Calculations on AlB3N4 (Imm2) (external pressure of 4.5 GPa) with r2SCAN+D3(BJ) yield a longest distance from B to its first shell of neighbours of 1.508 Å and a change in volume of -9.149 %.
Calculations on YB3O6 (Ibam) (biaxial ε∥ = -1.2%, (100) plane) with r2SCAN yield a longest distance from B to its first shell of neighbours of 1.458 Å and a strain normal to the (100) plane of 0.832 %.
Calculations on FeNiB2 (Pmc21) (-0.8% uniaxial strain along [010]) with PBEsol yield a longest distance from B to its first shell of neighbours of 2.155 Å and a mean transverse strain of 0.263 %.
With PBE, we obtain for Co4B3 (C2/c) (biaxial ε∥ = +3%, (100) plane) a longest distance from B to its first shell of neighbours of 2.577 Å and a strain normal to the (100) plane of -2.099 %.
With r2SCAN+D3(BJ), we obtain for B2NP (Cmm2) a longest distance from B to its first shell of neighbours of 1.550 Å.